According to DFT (PBEsol), MgSiO3 (magnesium metasilicate) [C2/m] has a CBM effective mass of 0.42 m_e. According to DFT (PBE), CdCoC2O6 [R-3] (remark: doubtful) has a CBM effective mass of 3.21 m_e. At the DFT (PBEsol) level, Ba4Cl5F3 [Pm] shows a CBM effective mass of 0.88 m_e. According to PBE+D3(BJ), a two-dimensional crystal of MoWSe3Te [Pmn21] (1L) has a CBM effective mass of 0.54 m_e. According to r2SCAN meta-GGA, SnPbGe2Si20 [P1] has a CBM effective mass of 0.28 m_e. According to DFT-LDA, ordered AlP0.25As0.75 [Pmm2] has a CBM effective mass of 0.30 m_e. According to DFT (PBEsol), a sheet of In3Ga3Se4Te2 has a CBM effective mass of 0.17 m_e. According to r2SCAN meta-GGA, HfGeSi2O8 [P21] has a CBM effective mass of 0.62 m_e. According to rVV10, a two-dimensional crystal of YCl3 (yttrium trichloride) [C2/m] (2-layer slab) (remark: doubtful) has a CBM effective mass of 1.36 m_e. According to rev-vdW-DF2, a two-dimensional crystal of 3R-moly disulfide [R3m] (3-layer slab) (remark: doubtful) has a CBM effective mass of 0.47 m_e. According to DFT-LDA, Hf4Sr2PbBaO12 [I4/mmm] has a CBM effective mass of 0.79 m_e. According to PBE+D3(BJ), Zn5S2Se2Te [I-4m2] has a CBM effective mass of 0.10 m_e. At the DFT (PBEsol) level, a two-dimensional crystal of ZnMgSn6O8 shows a CBM effective mass of 0.53 m_e. At the DFT (PBEsol) level, BaSr2Zr2Nb2O12 [R3m] shows a CBM effective mass of 0.53 m_e. At the optB88-vdW level, a two-dimensional crystal of GaTe (gallium monotelluride) [R3m] (1L) shows a CBM effective mass of 0.30 m_e. At the r2SCAN meta-GGA level, Sc3B5N8 [Cm] shows a CBM effective mass of 1.29 m_e. At the r2SCAN meta-GGA level, AlGaInSbAs2 [Pm] shows a CBM effective mass of 0.05 m_e. At the DFT (PBE) level, SiS2O6 [P21/c] shows a CBM effective mass of 0.85 m_e. At the GLLB-SC level, Cd2Zn2Se2STe [Pmm2] shows a CBM effective mass of 0.11 m_e. According to r2SCAN+D3(BJ), a two-dimensional crystal of InSbSeTe2 [R3m] (3-layer slab) has a CBM effective mass of 0.30 m_e. According to PBE+D3(BJ), a two-dimensional crystal of Hf3S4Se2 [Cm] (1L) (remark: doubtful) has a CBM effective mass of 0.39 m_e. According to DFT (PBEsol), B12Ge2C [Cm] has a CBM effective mass of 0.30 m_e. According to r2SCAN+rVV10, InGaAlN3 [Cm] has a CBM effective mass of 0.18 m_e. According to mBJ, CdCaSi2O6 [C2/c] has a CBM effective mass of 0.50 m_e. At the r2SCAN+D3(BJ) level, a two-dimensional crystal of 2H-WSSe (3-layer slab) shows a CBM effective mass of 0.33 m_e. At the RPBE level, a two-dimensional crystal of GaAl5Se3S3 (remark: doubtful) shows a CBM effective mass of 0.54 m_e. According to PBE+D3(BJ), a two-dimensional crystal of MoSSe [P63mc] (2-layer slab) (remark: doubtful) has a CBM effective mass of 0.72 m_e. According to GLLB-SC, BN (boron nitride) [P-6m2] has a CBM effective mass of 0.81 m_e. According to r2SCAN meta-GGA, SnGe2S5O [P1] has a CBM effective mass of 0.47 m_e. According to DFT (PBE), MgGeN2 [P3m1] (remark: doubtful: the gap is so narrow that the bands may be inverted) has a CBM effective mass of 0.12 m_e. At the PBE+D3(BJ) level, a sheet of HfPtS4 [P2/m] (1 layer) (remark: doubtful: the cell's symmetry or starting geometry may have kept it from a lower structure) shows a CBM effective mass of 0.38 m_e. According to PBE+D3, CdInAlO4 [R3m] has a CBM effective mass of 0.22 m_e.